Computed values

Formula; Symmetry; Case; Functional; Result
N; P63/mmc; +4.5% uniaxial strain along [11-20]; BEEF-vdW; "strain energy per atom 0.672 meV/atom; uniaxial normal stress (compression negative) 0.122 GPa"
MgBeGe2P4; I-4; -3.6% biaxial strain in the (001) plane, other dimensions held; DFT (LDA); "strain energy per atom 30.42 meV/atom; average of the two in-plane principal stresses (tension taken as positive) -7.597 GPa"
RbMgBi; P4/nmm; -0.75% biaxial strain in the (110) plane; TPSS; "strain energy per atom 0.514 meV/atom; average of the two in-plane principal stresses (tension taken as positive) -0.296 GPa"
Ga3AlP4; R3m; -1.6% uniaxial strain along [0001]; DFT (r2SCAN); "strain energy per atom 2.967 meV/atom; uniaxial normal stress (compression negative) -2.766 GPa"
SnGe3Si6; I-4m2; -2% uniaxial strain along [110]; DFT (r2SCAN); "strain energy per atom 3.104 meV/atom; uniaxial normal stress (compression negative) -2.212 GPa"
Ca4SSe3; Cmmm; -1.2% biaxial strain in the (001) plane; DFT-PBEsol; "strain energy per atom 2.530 meV/atom; average of the two in-plane principal stresses (tension taken as positive) -1.402 GPa"
La2CoRh2Ni; C2/m; +1.6% uniaxial strain along [010], other dimensions held; MACE-MPA-0 (machine-learned potential); "strain energy per atom 2.187 meV/atom; uniaxial normal stress (compression negative) 2.404 GPa"
K3Sc3Se2STe3; Cm; +1.6% uniaxial strain along [100]; PET-OMat-S (machine-learned potential); "strain energy per atom 1.251 meV/atom; uniaxial normal stress (compression negative) 0.866 GPa"
Si3Ge2Sn; I-4m2; -2.4% uniaxial strain along [001]; r²SCAN+rVV10; "strain energy per atom 4.306 meV/atom; uniaxial normal stress (compression negative) -2.389 GPa"
Rb2HfCl2I4; C2/m; +1% uniaxial strain along [100]; DFT-PBEsol; "strain energy per atom 0.224 meV/atom; uniaxial normal stress (compression negative) 0.195 GPa"
PdF4; Fdd2; +0.8% biaxial strain in the (001) plane; r²SCAN+D3(BJ)-ATM; "strain energy per atom 0.504 meV/atom; average of the two in-plane principal stresses (tension taken as positive) 0.822 GPa"
Be3Hg2ZnS6; P3m1; -3.6% biaxial strain in the (0001) plane; PET-OMat-S (machine-learned potential); "strain energy per atom 19.13 meV/atom; average of the two in-plane principal stresses (tension taken as positive) -4.610 GPa"
Cd2Zn3O5; Cm; -2.4% uniaxial strain along [100]; DFT (r2SCAN); "strain energy per atom 2.862 meV/atom; uniaxial normal stress (compression negative) -2.799 GPa"
SiGe; P63mc; +1% biaxial strain in the (10-10) plane, other dimensions held; DFT-PBEsol; "strain energy per atom 2.654 meV/atom; average of the two in-plane principal stresses (tension taken as positive) 1.959 GPa"
Pb5S3Se2; R-3m; -4.5% uniaxial strain along [0001], other dimensions held; DFT-PBEsol; "strain energy per atom 14.22 meV/atom; uniaxial normal stress (compression negative) -3.837 GPa"
rutile SnO2; -; -1.2% uniaxial strain along [100]; rigid-ion Morse (force field); "strain energy per atom 0.950 meV/atom; uniaxial normal stress (compression negative) -2.115 GPa"
TaNbW2Mo8; P-1; -1.2% biaxial strain in the (100) plane; MACE-MPA-0 (machine-learned potential); "strain energy per atom 6.914 meV/atom; average of the two in-plane principal stresses (tension taken as positive) -5.845 GPa"
Zn8SeTe7; P3m1; -2% biaxial strain in the (10-10) plane; DFT (r2SCAN); "strain energy per atom 6.992 meV/atom; average of the two in-plane principal stresses (tension taken as positive) -2.047 GPa"
n = 2 Ruddlesden–Popper Sr3Ti2O7; -; -0.8% biaxial strain in the (001) plane; rigid-ion Morse (force field); "strain energy per atom 1.132 meV/atom; average of the two in-plane principal stresses (tension taken as positive) -1.768 GPa"
Cd4Zn3S6Se; R3m; -0.5% biaxial strain in the (0001) plane; DFT (r2SCAN); "strain energy per atom 0.388 meV/atom; average of the two in-plane principal stresses (tension taken as positive) -0.542 GPa"
CsAcF4; P4/mmm; +3% uniaxial strain along [001]; DFT-PBEsol; "strain energy per atom 3.213 meV/atom; uniaxial normal stress (compression negative) 1.941 GPa"
InGaSTe; P-3m1; -1% biaxial strain in the (0001) plane; BEEF-vdW; "strain energy per atom 1.447 meV/atom; average of the two in-plane principal stresses (tension taken as positive) -0.689 GPa"
ilmenite-type MgGeO3; R-3; -2% uniaxial strain along [0001]; WC; "strain energy per atom 3.096 meV/atom; uniaxial normal stress (compression negative) -4.928 GPa"
Cu2HgSiSTe2Se; Cm; +2.4% shear strain between [001] and [010]; DFT-PBEsol; "strain energy per atom 1.092 meV/atom; shear stress component 0.613 GPa"
ZnAl2SeTe3; P1; -0.75% uniaxial strain along [001]; vdW-DF-C09; "strain energy per atom 0.253 meV/atom; uniaxial normal stress (compression negative) -0.383 GPa"
Pb4SeTe3; P4/mmm; -1.5% biaxial strain in the (110) plane; DFT-PBEsol; "strain energy per atom 6.337 meV/atom; average of the two in-plane principal stresses (tension taken as positive) -2.193 GPa"
Al2S3; C2/m; -3% biaxial strain in the (001) plane, other dimensions held; r²SCAN+D3(BJ); "strain energy per atom 18.13 meV/atom; average of the two in-plane principal stresses (tension taken as positive) -4.622 GPa"
MgZnCd2Te4; Cm; +1.5% biaxial strain in the (010) plane; DFT-PBEsol; "strain energy per atom 3.172 meV/atom; average of the two in-plane principal stresses (tension taken as positive) 1.047 GPa"
NaGaO2; I-42d; -1% biaxial strain in the (100) plane; DFT (r2SCAN); "strain energy per atom 1.115 meV/atom; average of the two in-plane principal stresses (tension taken as positive) -1.410 GPa"
MgZnSe2; R3m; -3.6% biaxial strain in the (0001) plane, other dimensions held; SevenNet-l3i5 (machine-learned potential); "strain energy per atom 24.15 meV/atom; average of the two in-plane principal stresses (tension taken as positive) -4.599 GPa"
CuAu-type CuInSe2; -; +3% biaxial strain in the (001) plane; DFT (r2SCAN); "strain energy per atom 8.184 meV/atom; average of the two in-plane principal stresses (tension taken as positive) 1.819 GPa"
InAl2N3; I-4m2; +3% uniaxial strain along [110], other dimensions held; DFT (r2SCAN); "strain energy per atom 8.482 meV/atom; uniaxial normal stress (compression negative) 7.836 GPa"